Computed values

HCOOH* → HCOO* + H* on Rh(111) was studied in rev-vdW-DF2, where its O-H distance in the transition state (breaking bond) equals 1.58 Å, its magnitude of the transition state's imaginary frequency (rigid slab) equals 332 cm-1, its net Bader charge on the adsorbate in the transition state equals -0.41 e and its zero-point correction to the forward barrier equals -0.20 eV.
the gas-phase ligand-exchange reaction AlH(CH₃)₂ + SiH₂I₂ → AlH(CH₃)I + SiH₂ICH₃ was studied in transition-state theory with Eckart tunneling on CCSD(T)//ωB97X-D3(BJ) (remark: not checked against measurements; its basis overbinds saddles with such heavy atoms, so the barrier is probably too low), where its log10 of the rate constant in cm³ molecule⁻¹ s⁻¹ (100 °C, high-pressure limit) equals -27.1, its log10 of the rate constant in cm³ molecule⁻¹ s⁻¹ (200 °C, high-pressure limit) equals -24.6, its log10 of the rate constant in cm³ molecule⁻¹ s⁻¹ (300 °C, high-pressure limit) equals -22.9 and its log10 of the rate constant in cm³ molecule⁻¹ s⁻¹ (400 °C, high-pressure limit) equals -21.7.
Within HSE06 on r2SCAN geometries, an In atom (bonded to 5 O; 2.99 Å from the defect) at interstitial H (charge +1; as a hydroxyl; nearest metals Ga at 2.3 Å, Zn at 2.6 Å, In at 2.8 Å, In at 2.9 Å and In at 3.0 Å) in InGaZnO₄ with an amorphous structure (remark: such values missed their lab check, which had only other elements; a learned potential made the glass; includes a lasting rearrangement of the glass) is found to have a quadrupole coupling C_Q of ¹¹⁵In of 248 MHz.
Within r2SCAN + harmonic transition-state theory, a Si dangling bond (backed by three Si, a centre of the Pb family) near the interface of SiO2 on Si0.75Ge0.25(110) strained to Si (0.9 Å into the Si0.75Ge0.25 from interface 1, total charge 0, reaction: Si• + HF → Si-F + H) (remark: one path at one site in one model; the released atom ends up bonded, not free; only H's modes are counted; no tunnelling; not checked against measurements) is found to have a kinetic isotope effect on the forward rate, hydrogen over deuterium (at 125 °C) of 6.6, a kinetic isotope effect on the forward rate, hydrogen over deuterium (at 400 °C) of 2.9, a kinetic isotope effect on the reverse rate, hydrogen over deuterium (at 125 °C) of 2.2 and a kinetic isotope effect on the reverse rate, hydrogen over deuterium (at 400 °C) of 1.7.
Within r2SCAN on r2SCAN+rVV10 geometries, a free-standing (101) film of 8 cation layers cut from polar orthorhombic (Pca21) Hf0.5Zr0.5O2 (polar axis c, Hf and Zr in alternate planes, with 1 H2O taken up on each face per 37 Å² cell) (remark: not checked against measurements; includes the effect of the field from its faces' net charge; it may have no barrier to the lower form; only metastable) is found to have an excess energy per surface area (mean of both faces, relative to the crystal and free H2O at 0 K) of 0.934 J/m² and an energy relative to the bulk monoclinic (P21/c) phase and free H2O at 0 K of 322.7 meV per cation.
Within ωB97M-V//ωB97X-D3(BJ), the gas-phase dissociation SiF3(NHtBu)⁺ → SiF3⁺ + NHtBu (remark: not checked against measurements) is found to have a dissociation energy at 0 K of 4.73 eV.
Within r2SCAN+rVV10//rev-vdW-DF2, CH₂CCH(ads) on Ir(111) (remark: the same calculation in rev-vdW-DF2 missed its lab check) is found to have a formation energy (against CH4(g) and H2(g)) of 2.59 eV.
A N vacancy in AlN (aluminum nitride) (charge +2, spin 1/2, about C3v symmetry, nucleus: Al with 3 N at 1.83 to 1.84 Å, with the most spin, mean of 3 alike) was studied in DD-PBE0 on HSE06 geometries (remark: the isotropic part lacks core polarization), where its isotropic ²⁷Al hyperfine coupling a equals 44.2 MHz and its axial ²⁷Al hyperfine coupling b (A∥ = a + 2b) equals 11.6 MHz.
Within r2SCAN meta-GGA, an As-on-Hf substitution in orthorhombic HfO₂ (hafnia) (Pca2₁, No. 29) is found to have a distance from the As atom to its nearest neighbour, O (charge +1) of 1.81 Å, a displacement of the As atom from the lattice site (charge +1) of 0.28 Å, a distance from the As atom to its nearest neighbour, O (charge -1) of 1.83 Å and a displacement of the As atom from the lattice site (charge -1) of 0.38 Å.
Within r2SCAN meta-GGA, a Zn atom (bonded to 4 O; 3.62 Å from the defect) at an O vacancy holding two H (charge +2; as one H on metal and a hydroxyl; the missing O was bonded to 1 In, 1 Ga and 1 Zn; nearest metals Ga at 1.8 Å, Zn at 2.1 Å, In at 2.1 Å, Ga at 3.0 Å and Zn at 3.6 Å) in amorphous In-Ga-Zn oxide (In:Ga:Zn = 2:1:1) (remark: not checked against measurements; a learned potential made the glass; includes a lasting rearrangement of the glass; without the cell's charged background, about 0.2 eV higher per unit of positive charge; with the core hole its sign may differ) is found to have an initial-state Zn 1s binding-energy shift (relative to its element's mean in the defect-free film) of 0.28 eV and an initial-state Zn 1s binding-energy shift (relative to the same atom without the defect) of 0.21 eV.
an orthorhombic (Pca2_1) Hf₀.₅Zr₀.₅O₂(001) ferroelectric capacitor with Ti-terminated TiN(111) electrodes at zero bias (8 cation planes thick, ordered alloy, at -1% biaxial strain, rock-salt TiN strained to fit the film, abrupt single-domain model, polarization counted from cubic fluorite, at the interface that the polarization points toward) was studied in r2SCAN+rVV10 (remark: not checked against measurements), where its areal density of contacts from the film's O to the electrode's Ti equals 15.5 per nm², its shortest length of contacts from the film's O to the electrode's Ti equals 1.94 Å, its mean length of contacts from the film's O to the electrode's Ti equals 2.13 Å, its areal density of contacts from the film's Zr to the electrode's Ti equals 15.5 per nm², its shortest length of contacts from the film's Zr to the electrode's Ti equals 2.80 Å and its mean length of contacts from the film's Zr to the electrode's Ti equals 3.37 Å.
Within r2SCAN-D4/SMD//B3LYP-D4, the aqueous cleavage of the In-O bond of In(OH)2(H2O)-OSn(OH)3 (a cluster model of an oxide of In, Ga, Zn or Sn, such as IGZO or ITO) by H3PO4 (1 M etchant, 3 more waters treated explicitly, bond from the metal to the incoming group forms first) (remark: this method missed its lab check; includes the metal's uptake of water; the metal may hold too few waters; forms with a further bridge, which can be much lower, were left out) is found to have a Gibbs energy of the reactant complex relative to the separated reactants (25 °C) of -93.4 kJ/mol, a Gibbs energy of the intermediate relative to the separated reactants (with the bond whole and a new group other than water on the metal, 25 °C) of -140.1 kJ/mol, a Gibbs energy of the second transition state relative to the separated reactants (In-O breaks, 25 °C) of -101.2 kJ/mol and a Gibbs energy of the product complex relative to the separated reactants (25 °C) of -105.4 kJ/mol.
Within LAK on r2SCAN geometries, an O atom (bonded to 1 In and 3 Zn; 3.29 Å from the defect) at an O vacancy (charge 0; the missing O was bonded to 4 Zn; nearest metals Zn at 1.5 Å, Zn at 1.8 Å, Zn at 2.0 Å, Zn at 2.4 Å and Zn at 3.2 Å) in a-In-Zn-O (cation ratio In:Zn = 1:5) (remark: such values missed their lab check; a learned potential made the glass) is found to have a quadrupole coupling C_Q of ¹⁷O of -2.75 MHz.
TiI₄/monolayer MoS₂, freestanding (adsorbed without dissociation, 0.72/nm²) was studied in r2SCAN+rVV10, where its deformation energy of the surface equals 0.00 eV, its deformation energy of the adsorbate equals 0.00 eV, its interaction energy of the deformed adsorbate and surface equals -0.56 eV, its nonlocal dispersion term of the adsorption energy equals -0.45 eV, its zero-point energy change on adsorption equals 0.01 eV and its highest harmonic wavenumber of the adsorbate equals 330 cm-1.
Within HSE06 hybrid DFT, a F-on-O substitution in cubic yttria (Ia3̄, No. 206) (remark: a lower state may be missing; this method missed its lab check on levels) is found to have a zero phonon line (hole capture at charge 0) of 5.06 eV, a relaxation energy (hole capture at charge 0) of 1.24 eV, a mean phonon energy (hole capture at charge 0) of 50 meV, a lower bound on the Huang Rhys factor (hole capture at charge 0) of 24.5, a classical barrier to nonradiative capture (hole capture at charge 0) of 2.95 eV and an emission peak if radiative (hole capture at charge 0) of 3.82 eV.
wurtzite AlN with Sc on 16.7% of the cation sites ((0001) film at +1% biaxial strain, one quasi-random Al40Sc8N48 cell, single domain) was studied in r2SCAN+rVV10 (remark: not checked against measurements), where its piezoelectric constant e33 equals 2.28 C/m², its piezoelectric constant e31 equals -0.65 C/m², its piezoelectric constant e15 equals -0.22 C/m² and its piezoelectric constant e31,f of a clamped film equals -1.74 C/m².